First-principles data

[r²SCAN+U] trigonal Mg2 O3 V1 (P-3m1, trigonal): rms displacement along one axis at 298 K (Mg) = 0.063 Å, rms displacement along one axis at 298 K (V) = 0.057 Å, rms displacement along one axis at 298 K (O) = 0.064 Å
[r²SCAN] rhombohedral Be1 S2 Zn1 (R3m, rhombohedral): rms displacement along one axis at 298 K (Zn) = 0.094 Å, rms displacement along one axis at 298 K (Be) = 0.095 Å, rms displacement along one axis at 298 K (S) = 0.081 Å
[r²SCAN] hexagonal Al1 Mg1 S7 Y3 (P6_3, hexagonal): rms displacement along one axis at 298 K (Y) = 0.091 Å, rms displacement along one axis at 298 K (Mg) = 0.088 Å, rms displacement along one axis at 298 K (Al) = 0.087 Å, rms displacement along one axis at 298 K (S) = 0.087 Å
[r²SCAN] Ho2Zn(SO4)2(TeO3)2 (P-1): rms displacement along one axis at 298 K (Ho) = 0.079 Å, rms displacement along one axis at 298 K (Zn) = 0.089 Å, rms displacement along one axis at 298 K (Te) = 0.081 Å, rms displacement along one axis at 298 K (S) = 0.082 Å, rms displacement along one axis at 298 K (O) = 0.106 Å
[r²SCAN] orthorhombic Cu2 Se1 Si1 Te2 (Cmc2_1, orthorhombic): rms displacement along one axis at 298 K (Cu) = 0.125 Å, rms displacement along one axis at 298 K (Si) = 0.097 Å, rms displacement along one axis at 298 K (Te) = 0.100 Å, rms displacement along one axis at 298 K (Se) = 0.097 Å
[r²SCAN+rVV10] orthorhombic Ag1 H1 S1 (Aem2, orthorhombic): rms displacement along one axis at 298 K (Ag) = 0.200 Å, rms displacement along one axis at 298 K (H) = 0.274 Å, rms displacement along one axis at 298 K (S) = 0.209 Å
[r²SCAN] scheelite-type CaMoO4 (I41/a): rms displacement along one axis at 298 K (Ca) = 0.085 Å, rms displacement along one axis at 298 K (Mo) = 0.075 Å, rms displacement along one axis at 298 K (O) = 0.097 Å
[r²SCAN+rVV10] ZrTiS4 (C2/m): rms displacement along one axis at 298 K (Zr) = 0.105 Å, rms displacement along one axis at 298 K (Ti) = 0.130 Å, rms displacement along one axis at 298 K (S) = 0.090 Å
[r²SCAN] delafossite SmCuO2: rms displacement along one axis at 298 K (Sm) = 0.098 Å, rms displacement along one axis at 298 K (Cu) = 0.118 Å, rms displacement along one axis at 298 K (O) = 0.094 Å
[r²SCAN] orthorhombic Ca2 S3 Sr1 (Immm, orthorhombic): rms displacement along one axis at 298 K (Sr) = 0.087 Å, rms displacement along one axis at 298 K (Ca) = 0.093 Å, rms displacement along one axis at 298 K (S) = 0.090 Å
[r²SCAN+rVV10] tetragonal Br5 Pb2 Rb1 (I4/mcm, tetragonal): rms displacement along one axis at 298 K (Rb) = 0.163 Å, rms displacement along one axis at 298 K (Pb) = 0.155 Å, rms displacement along one axis at 298 K (Br) = 0.146 Å
[r²SCAN] tetragonal Be1 Ge2 N4 Zn1 (I-4, tetragonal): rms displacement along one axis at 298 K (Zn) = 0.064 Å, rms displacement along one axis at 298 K (Be) = 0.071 Å, rms displacement along one axis at 298 K (Ge) = 0.053 Å, rms displacement along one axis at 298 K (N) = 0.061 Å
[r²SCAN+U] rhombohedral F6 Fe1 In1 (R-3, rhombohedral): rms displacement along one axis at 298 K (Fe) = 0.085 Å, rms displacement along one axis at 298 K (In) = 0.086 Å, rms displacement along one axis at 298 K (F) = 0.120 Å
[r²SCAN+rVV10] tetragonal Ag1 Hg2 In1 S4 (I-42m, tetragonal): rms displacement along one axis at 298 K (Ag) = 0.199 Å, rms displacement along one axis at 298 K (Hg) = 0.197 Å, rms displacement along one axis at 298 K (In) = 0.130 Å, rms displacement along one axis at 298 K (S) = 0.142 Å
[r²SCAN] CuZn2InSe4 (I-42m): rms displacement along one axis at 298 K (Cu) = 0.131 Å, rms displacement along one axis at 298 K (Zn) = 0.116 Å, rms displacement along one axis at 298 K (In) = 0.107 Å, rms displacement along one axis at 298 K (Se) = 0.100 Å
[r²SCAN] monoclinic Br1 H1 O1 Sr1 (C2/m, monoclinic): rms displacement along one axis at 298 K (Sr) = 0.128 Å, rms displacement along one axis at 298 K (O) = 0.132 Å, rms displacement along one axis at 298 K (H) = 0.217 Å, rms displacement along one axis at 298 K (Br) = 0.142 Å
[r²SCAN+rVV10] monoclinic Cl1 Cu1 H3 O3 Zn1 (P2_1/m, monoclinic): rms displacement along one axis at 298 K (Cu) = 0.101 Å, rms displacement along one axis at 298 K (Zn) = 0.106 Å, rms displacement along one axis at 298 K (O) = 0.103 Å, rms displacement along one axis at 298 K (H) = 0.170 Å, rms displacement along one axis at 298 K (Cl) = 0.126 Å
[r²SCAN+rVV10] Sr5P8 (C2/m): rms displacement along one axis at 298 K (Sr) = 0.104 Å, rms displacement along one axis at 298 K (P) = 0.089 Å
[r²SCAN+rVV10] In2TeSe4 (I4/m): rms displacement along one axis at 298 K (In) = 0.129 Å, rms displacement along one axis at 298 K (Te) = 0.122 Å, rms displacement along one axis at 298 K (Se) = 0.121 Å
[r²SCAN] orthorhombic Al1 B14 Li1 (Imma, orthorhombic): rms displacement along one axis at 298 K (Li) = 0.221 Å, rms displacement along one axis at 298 K (Al) = 0.082 Å, rms displacement along one axis at 298 K (B) = 0.057 Å
[r²SCAN] MnP-type NiSi: rms displacement along one axis at 298 K (Ni) = 0.065 Å, rms displacement along one axis at 298 K (Si) = 0.068 Å
[r²SCAN] tetragonal As1 Mn1 V1 (P4/nmm, tetragonal): rms displacement along one axis at 298 K (V) = 0.076 Å, rms displacement along one axis at 298 K (Mn) = 0.091 Å, rms displacement along one axis at 298 K (As) = 0.076 Å
[r²SCAN+rVV10] monoclinic CaSeO4·2H2O (C2/c, monoclinic): rms displacement along one axis at 298 K (Ca) = 0.106 Å, rms displacement along one axis at 298 K (H) = 0.192 Å, rms displacement along one axis at 298 K (Se) = 0.097 Å, rms displacement along one axis at 298 K (O) = 0.137 Å
[r²SCAN] monoclinic Be2 Mg1 Se3 (Cc, monoclinic): rms displacement along one axis at 298 K (Mg) = 0.106 Å, rms displacement along one axis at 298 K (Be) = 0.101 Å, rms displacement along one axis at 298 K (Se) = 0.088 Å